Computed values

According to DFT-HSE06, a nearest-neighbor C(Al)–Mg(Al) pair in alpha-Al2O3 (remark: C_Al–Mg_Al(-4) has rearranged away from the named sites; the host may rearrange around C_Al–Mg_Al(-4); C_Al–Mg_Al(-4) may not be converged) has a metastable ε(3−/4−) − Ev of 6.36 eV and a metastable Ec − ε(3−/4−) of 1.74 eV. At the DFT-HSE06 level, a nearest-neighbor C(O)–Si(Zr) pair in monoclinic ZrO2 shows a metastable ε(2+/1+) − Ev of 3.50 eV, a metastable Ec − ε(2+/1+) of 1.71 eV, a metastable ε(1+/0) − Ev of 3.60 eV, a metastable Ec − ε(1+/0) of 1.60 eV, a metastable ε(0/1−) − Ev of 3.43 eV and a metastable Ec − ε(0/1−) of 1.78 eV.